Computed values

r²SCAN gives Ta2BiInO8 in No. 2 a formation energy per atom of -2.50 eV per atom.